Calculated properties

crystal, space group, case, functional, remark, result
Al₂C₄Nb₃Ti₃, P-3m1, "Zn-for-Al substitution (ZnAl), 25% Zn", DFT (PBEsol), -, D(E) averaged from about 0.4 eV below to about 0.4 eV above EF 0.369 states/eV per atom
MoTaW, I4mm, "Nb-for-Ta substitution (NbTa), 1 in 9", r2SCAN meta-GGA, -, D(E) averaged from about 0.4 eV below to about 0.4 eV above EF 0.407 states/eV per atom
C₂NNbZr₂, P-3m1, "W-for-Nb substitution (WNb), 1 in 4", DFT (PBEsol), -, D(E) averaged from about 0.4 eV below to about 0.4 eV above EF 0.276 states/eV per atom
AgIn₂Li₂, R3m, -, DFT (PBE), -, D(E) averaged from about 0.4 eV below to about 0.4 eV above EF 0.231 states/eV per atom
Ga₂Pt, I4/mmm, under -0.8% of biaxial strain in the (001) plane, DFT (PBE), -, D(E) averaged from about 0.4 eV below to about 0.4 eV above EF 0.401 states/eV per atom
Hf₂N₅Zr₃, C2/m, "neutral N monovacancy (VN) (next to 6 Hf), 30-atom cell", r2SCAN meta-GGA, -, D(E) averaged from about 0.4 eV below to about 0.4 eV above EF 0.332 states/eV per atom
B₂LuO₆Ti, R-3, -, DFT (PBEsol), doubtful, D(E) averaged from about 0.4 eV below to about 0.4 eV above EF 0.335 states/eV per atom; spin polarisation of the electronic states near the Fermi level 99.10 %
eta2-AlCu, -, -, DFT (PBEsol), -, D(E) averaged from about 0.4 eV below to about 0.4 eV above EF 0.212 states/eV per atom
WGeSi, P4/nmm, -, DFT-LDA, -, D(E) averaged from about 0.4 eV below to about 0.4 eV above EF 0.211 states/eV per atom
D022 Al₃V, -, -, r2SCAN meta-GGA, -, D(E) averaged from about 0.4 eV below to about 0.4 eV above EF 0.203 states/eV per atom
AsSiTa, P4/nmm, "Mn-for-Ta substitution (MnTa), 1 in 8", DFT-LDA, -, D(E) averaged from about 0.4 eV below to about 0.4 eV above EF 0.288 states/eV per atom; spin polarisation of the electronic states near the Fermi level 4.47 %; net magnetic moment of the simulation cell (spin only) 2.204 μB; maximum atom-resolved spin moment 2.139 μB
Co₄NbTa, F-43m, "neutral Co antisite on the Ta site (CoTa), 24-atom cell", DFT (PBEsol), -, D(E) averaged from about 0.4 eV below to about 0.4 eV above EF 1.438 states/eV per atom; spin polarisation of the electronic states near the Fermi level -12.48 %; maximum atom-resolved spin moment 0.976 μB
C₃NbTaV, P3m1, "neutral Ta antisite on the Nb site (Ta_Nb), 24-atom cell", DFT-LDA, -, D(E) averaged from about 0.4 eV below to about 0.4 eV above EF 0.405 states/eV per atom
CsCl-type AlRu, -, -, DFT (PBEsol), -, D(E) averaged from about 0.4 eV below to about 0.4 eV above EF 0.733 states/eV per atom
CSi₇, P-43m, "P-for-Si substitution (PSi) (next to 1 C), 1 in 28", rSCAN, -, D(E) averaged from about 0.4 eV below to about 0.4 eV above EF 0.109 states/eV per atom
NbO, Pm-3m, -, DFT (PBE), -, D(E) averaged from about 0.4 eV below to about 0.4 eV above EF 0.398 states/eV per atom